First-principles data

r2SCAN-D4//rev-vdW-DF2 run on the sublimation Zn3(C5H12N3)3(Et)3(s) → Zn3(C5H12N3)3(Et)3(g) (C5H12N3 has SMILES CN(C)C(=[N-])N(C)C), molecular crystal, space group P-1, 2 formula units per primitive cell (remark: the same calculation in rev-vdW-DF2 missed its lab check on differences between like compounds) finished: static sublimation energy (no vibrations) = 156.2 kJ/mol, sublimation enthalpy at 298 K (estimated as the static energy minus 2RT) = 151.3 kJ/mol, D4 dispersion part of the static sublimation energy = 106.5 kJ/mol
rev-vdW-DF2 run on vaporization of solid Cu4(O2CCF3)4 to Cu4(O2CCF3)4(g), molecular crystal, SG P21/c, 4 f.u./primitive cell, disordered structure treated as ordered (remark: this method missed its lab check on differences between like compounds; this functional's sublimation energies depend on the pseudopotentials) finished: static sublimation energy (no vibrations) = 134.2 kJ/mol, sublimation enthalpy at 298 K (estimated as the static energy minus 2RT) = 129.3 kJ/mol, energy to separate the crystal into unrelaxed molecules = 149.6 kJ/mol, energy change of a free molecule on relaxing from its shape in the crystal = -15.4 kJ/mol
r2SCAN+rVV10//rev-vdW-DF2 run on solid Fe(C7H6N)(C5H5) (C7H6N has SMILES N#CC[c-]1cccc1), P21/c phase, molecular solid, 4 formula units in each primitive cell (remark: the same calculation in rev-vdW-DF2 missed its lab check on differences between like compounds) finished: static sublimation energy (no vibrations) = 109.7 kJ/mol, sublimation enthalpy at 298 K = 104.1 kJ/mol
r2SCAN+rVV10//rev-vdW-DF2 run on solid Fe(C7H7O2)(C5H5) (C7H7O2 has SMILES COC([O-])=C1C=CC=C1), P21/c phase, molecular solid, 8 formula units in each primitive cell (remark: the same calculation in rev-vdW-DF2 missed its lab check on differences between like compounds) finished: static sublimation energy (no vibrations) = 109.6 kJ/mol, sublimation enthalpy at 298 K (estimated as the static energy minus 2RT) = 104.6 kJ/mol
r2SCAN+rVV10//rev-vdW-DF2 run on solid Lu(C13H28N3)(C5H5)2 (C13H28N3 has SMILES CC(C)N=C([N-]C(C)C)N(C(C)C)C(C)C), hypothetical P21/c molecular crystal with 4 formula units in the primitive cell, packing taken from the Y analog (remark: the same calculation in rev-vdW-DF2 missed its lab check on differences between like compounds) finished: static sublimation energy (no vibrations) = 148.2 kJ/mol, sublimation enthalpy at 298 K (estimated as the static energy minus 2RT) = 143.2 kJ/mol
r2SCAN+rVV10//rev-vdW-DF2 run on solid Cr(C8H13O3)3 (C8H13O3 has SMILES CC([O-])=CC(=O)OC(C)(C)C), hypothetical P21/c molecular crystal with 4 formula units in the primitive cell, packing taken from the Fe analog (remark: the same calculation in rev-vdW-DF2 missed its lab check on differences between like compounds) finished: static sublimation energy (no vibrations) = 169.5 kJ/mol, sublimation enthalpy at 298 K (estimated as the static energy minus 2RT) = 164.6 kJ/mol
r2SCAN+rVV10//rev-vdW-DF2 run on solid Os(C11H16)(acac)2 (C11H16 has SMILES CC1=CCC2CC1CC=C2C), hypothetical C2/c molecular crystal with 4 formula units in the primitive cell, packing taken from the Ru analog (remark: the same calculation in rev-vdW-DF2 missed its lab check on differences between like compounds) finished: static sublimation energy (no vibrations) = 135.4 kJ/mol, sublimation enthalpy at 298 K (estimated as the static energy minus 2RT) = 130.4 kJ/mol
r2SCAN-D4//rev-vdW-DF2 run on sublimation V2(OiPr)8(s) → V2(OiPr)8(g), molecular solid, P-1, 1 f.u. per primitive cell (remark: the same calculation in rev-vdW-DF2 missed its lab check on differences between like compounds) finished: static sublimation energy (no vibrations) = 125.7 kJ/mol, sublimation enthalpy at 298 K = 123.2 kJ/mol, D4 dispersion part of the static sublimation energy = 93.0 kJ/mol
rev-vdW-DF2 run on solid Cr(C13H15)2 (C13H15 has SMILES CC(C)(C)[c-]1ccc2ccccc21), P21/c phase, molecular solid, 2 formula units in each primitive cell (remark: this method missed its lab check on differences between like compounds; this functional's sublimation energies depend on the pseudopotentials) finished: static sublimation energy (no vibrations) = 143.4 kJ/mol, sublimation enthalpy at 298 K = 139.4 kJ/mol, energy to separate the crystal into unrelaxed molecules = 145.5 kJ/mol, energy change of a free molecule on relaxing from its shape in the crystal = -2.1 kJ/mol
rev-vdW-DF2 run on sublimation 1/2 Cd2(C7H14NS2)4(s) → CdC14H28N2S4(g) (C7H14NS2 has SMILES CC(C)N(C(=S)[S-])C(C)C), P21/c phase, molecular solid, 2 formula units in each primitive cell (remark: this method missed its lab check on differences between like compounds; this functional's sublimation energies depend on the pseudopotentials) finished: static sublimation energy (no vibrations) = 180.9 kJ/mol, sublimation enthalpy at 298 K = 177.5 kJ/mol
r2SCAN-D4//rev-vdW-DF2 run on solid Fe(C5Me5)(C11H11) (C11H11 has SMILES Cc1ccc(C)[c-]2cccc12), P21/c phase, molecular solid, 4 formula units in each primitive cell (remark: the same calculation in rev-vdW-DF2 missed its lab check on differences between like compounds) finished: static sublimation energy (no vibrations) = 109.2 kJ/mol, sublimation enthalpy at 298 K (estimated as the static energy minus 2RT) = 104.2 kJ/mol, D4 dispersion part of the static sublimation energy = 75.3 kJ/mol
r2SCAN-D4//rev-vdW-DF2 run on solid Fe(C18H26Si) (C18H26Si has SMILES CC1(C)C=C[C-]([Si](C)(C)[C-]2C=CC(C)(C)C=C2)C=C1), molecular crystal, space group P21/c, 4 formula units per primitive cell (remark: the same calculation in rev-vdW-DF2 missed its lab check on differences between like compounds) finished: static sublimation energy (no vibrations) = 93.8 kJ/mol, sublimation enthalpy at 298 K (estimated as the static energy minus 2RT) = 88.9 kJ/mol, D4 dispersion part of the static sublimation energy = 69.1 kJ/mol
r2SCAN+rVV10//rev-vdW-DF2 run on solid C12H24B3N3 (SMILES C1CCN2B(C1)N1CCCCB1N1CCCCB21), molecular crystal, SG C2/c, 4 f.u./primitive cell, disordered structure treated as ordered (remark: the same calculation in rev-vdW-DF2 missed its lab check on differences between like compounds) finished: static sublimation energy (no vibrations) = 124.4 kJ/mol, sublimation enthalpy at 298 K (estimated as the static energy minus 2RT) = 119.5 kJ/mol
r2SCAN-D4//rev-vdW-DF2 run on solid Tm(C17H29)2(BH4) (C17H29 has SMILES CC(C)(C)c1cc(C(C)(C)C)[c-](C(C)(C)C)c1), C2/c phase, molecular solid, 2 formula units in each primitive cell (remark: the same calculation in rev-vdW-DF2 missed its lab check on differences between like compounds) finished: static sublimation energy (no vibrations) = 134.7 kJ/mol, sublimation enthalpy at 298 K (estimated as the static energy minus 2RT) = 129.7 kJ/mol, D4 dispersion part of the static sublimation energy = 105.3 kJ/mol
rev-vdW-DF2 run on solid Os(C11H18)(cod) (C11H18 has SMILES C=C(CC(C)=C([CH2-])C)[C-](C)C), hypothetical P21/c molecular crystal with 4 formula units in the primitive cell, packing taken from the Ru analog (remark: this method missed its lab check on differences between like compounds; this functional's sublimation energies depend on the pseudopotentials) finished: static sublimation energy (no vibrations) = 126.7 kJ/mol, sublimation enthalpy at 298 K (estimated as the static energy minus 2RT) = 121.8 kJ/mol, energy to separate the crystal into unrelaxed molecules = 127.7 kJ/mol, energy change of a free molecule on relaxing from its shape in the crystal = -0.9 kJ/mol
r2SCAN+rVV10//rev-vdW-DF2 run on solid Yb(C2H12B2N)2(thf)2 (C2H12B2N has SMILES [BH3-][N+]([BH3-])(C)C), P21/c phase, molecular solid, 4 formula units in each primitive cell (remark: the same calculation in rev-vdW-DF2 missed its lab check on differences between like compounds; the crystal's bond lengths may be wrong, to judge by measurements) finished: static sublimation energy (no vibrations) = 147.5 kJ/mol, sublimation enthalpy at 298 K (estimated as the static energy minus 2RT) = 142.6 kJ/mol